{"compound": "Ti6O", "space_group": "P-31c", "method": "r2SCAN", "DOS within ~0.4 eV of E_F [states/eV per atom]": 0.743}
{"compound": "GaAuBa", "space_group": "P2_13", "method": "PBEsol", "ΔE_f [eV/atom]": -0.66}
{"compound": "SnSi5", "space_group": "P3m1", "method": "HSE06", "DOS within ~0.4 eV of E_F [states/eV per atom]": 0.052}
{"compound": "Ni2Co6Ti3Sc", "space_group": "R3m", "method": "PBEsol", "ΔE_f [eV/atom]": -0.35}
{"compound": "RhMo5Nb6", "space_group": "C2/m", "system": "neutral Mo vacancy (site 3 of 3), simulation box of 24 atoms", "method": "PBEsol", "DOS within ~0.4 eV of E_F [states/eV per atom]": 0.685}
{"compound": "Y2MnNi4P3", "space_group": "P-4m2", "system": "neutral N interstitial, 40-atom cell", "method": "r2SCAN", "maximum atomic displacement in the host lattice [Å]": 0.433}
{"compound": "Zr2Be17", "space_group": "R-3m", "system": "substitutional Na on the Zr site, 1 of 4 replaced", "method": "r2SCAN", "DOS within ~0.4 eV of E_F [states/eV per atom]": 0.167}
{"compound": "Ga3Fe3Mn2", "space_group": "Pmmm", "method": "PBEsol", "DOS within ~0.4 eV of E_F [states/eV per atom]": 0.716, "spin polarisation near the Fermi level [%]": -33.46, "largest atomic spin magnetic moment [μ_B]": 2.504}
{"compound": "Ni2PdCo", "space_group": "P-6m2", "method": "r2SCAN", "DOS within ~0.2 eV of E_F [states/eV per atom]": 1.038, "mean magnitude of the group velocity on the Fermi surface [10⁵ m/s]": 3.273, "spin polarisation near the Fermi level [%]": -69.19, "largest atomic spin magnetic moment [μ_B]": 1.999}
{"compound": "Sn2GeSe3", "space_group": "P3m1", "system": "neutral Se antisite on the Sn site (site 2 of 2), 24-atom supercell, referenced to the pure elements", "method": "r2SCAN", "remark": "doubtful: it includes the strain energy of another functional's geometry", "E_form [eV]": 1.69}
{"compound": "dimolybdenum carbide", "space_group": "Pnnm", "system": "neutral C vacancy, simulation box of 24 atoms", "method": "vdW-DF2", "remark": "doubtful: the average over energy may be far from the value at the Fermi level itself, and can even change the other way", "DOS within ~0.4 eV of E_F [states/eV per atom]": 0.620}
{"compound": "MgZrPd2", "space_group": "P4/mmm", "system": "(110) surface, 4.5 Å film", "method": "r2SCAN", "E_vac − E_F [eV]": 3.71}
{"compound": "Hf2TaMoSi2", "space_group": "Pmc21", "system": "Nb substituting for Ta, 1 in 4", "method": "PBEsol", "DOS within ~0.4 eV of E_F [states/eV per atom]": 0.312}
{"compound": "HfY2CaAs4", "space_group": "P2/m", "method": "r2SCAN", "lattice constant a [Å]": 6.975, "b-axis lattice constant [Å]": 4.043, "cell length c [Å]": 7.059}
{"compound": "strontium iodide", "space_group": "Pbca", "system": "substitutional Te on the I site (3-fold site), 1 of 16 replaced", "method": "HSE06", "substitution energy E_sub [eV]": 2.04}
{"compound": "(110) SnCo2Ti surface", "space_group": "P4/mmm", "system": "slab thickness = 4.3 Å", "method": "LDA", "E_vac − E_F [eV]": 4.53}